Simulation summary

Q: What does rev-vdW-DF2 give for the reaction Cu(hfac)(cod)* + O* → Cu(hfac)* + cyclo[CH(O)CH2CH2CHCHCH2CH2CH]* on Cu(111) (cod: 1,5-cyclooctadiene, hfac: hexafluoroacetylacetonate) (remark: the saddle is only one stage's, and another may be higher; the barrier may be far too high, as the path may not begin at the reactant's lowest pose; DFT didn't follow the whole path)?
A: The breaking Cu-C bond distance at the TS is 2.10 Å, the C–O distance in the transition state, forming bond is 1.96 Å, the ν_imag of the transition state (magnitude, slab frozen) is 396 1/cm, the q_Bader(ads) at the TS is -1.64 e and the ZPE correction to Ea,fwd is -0.13 eV.

Q: What does r2SCAN+rVV10 give for SiF2 precursor or reactant on an unpassivated monoclinic ZrO2(-111) surface (molecular adsorption, coverage 0.75 nm⁻²) (remark: electrons probably enter the slab's conduction band, so it's sensitive to the cell and method; a bond of the surface opens)?
A: The surface preparation energy (distortion to the adsorption geometry) is 6.44 eV, the ΔE_def of the adsorbate is 0.04 eV, the E_int between the deformed adsorbate and surface is -8.08 eV, the non-local dispersion part of the adsorption energy is -0.21 eV, the change in zero-point energy upon adsorption is 0.12 eV and the ω_max of the adsorbate (harmonic) is 1060 1/cm.

Q: What does DD-PBE0 on HSE06 geometries give for Ca on Al's site next to Ge on Al's site in alpha-Al2O3 in R-3c (charge +1, spin 1/2, about C1 symmetry, nucleus: Al with 6 O at 1.84 to 1.98 Å, 1.87 Å from the atom with the most spin) (remark: the isotropic part lacks core polarization)?
A: The ²⁷Al Fermi contact coupling A_iso is -12.2 MHz and the b(²⁷Al) = (A∥ − A_iso)/2 is 0.75 MHz.

Q: What does rev-vdW-DF2 give for Ir(100) with adsorbed C6H6?
A: The change in zero-point energy upon adsorption is -0.01 eV, the net adsorbate charge (Bader partitioning of the electron density) is -0.08 e, the ΔΦ upon adsorption (1 adsorbate per 1.19 nm²) is -1.07 eV and the ω_max of the adsorbate (harmonic) is 3083 1/cm.

Task: estimate the RPBE//rev-vdW-DF2 result for the reaction SiN(C(CH3)(NCH(CH3)2))(CH(CH3)2)* → iPr-amd* + Si* on Co/Si-terminated CoSi2(110) (iPr-amd: N,N'-diisopropylacetamidinate).
Answer: forward activation barrier from the adsorbed reactant 1.03 eV

Q: What does r2SCAN+rVV10 give for Cl2/α-cristobalite SiO2(101) with 4.9 F nm⁻² (molecular adsorption, coverage 0.61 nm⁻²)?
A: The Bader net charge on the adsorbed molecule or its fragments is 0.01 e and the adsorbate-induced shift of the vacuum level is -0.05 eV.

Q: What does PBEsol on r2SCAN geometries give for Ga at an interstitial site in Ta4N3 in I4/mmm, tetragonal (ordered-vacancy NaCl-type structure) (remark: not checked against measurements)?
A: The solution energy of Ga relative to bulk Ga is 4.36 eV.

Task: estimate the hybrid DFT (HSE06) result for V_O defect in the interface region of a-ZrO2 on a-SiO2 (a-ZrO2, 1.3 Å from interface 2, 3-Zr-bonded site, EF at a-ZrO2 VBM, chemical potential from the O2 molecule) (remark: one site in one model; the defect moves or rebonds away from this site; a nearby site is lower; a lower state of another sort isn't counted; a lower structure may be missing; not checked against measurements).
Answer: ΔEf, charge state +2 -3.80 eV